Calculated properties

Crystal & Symmetry & Theory & Density of states at the Fermi level [per eV per atom] \\
\hline
CaAlSn & Pnma & DFT-r2SCAN & 0.39 \\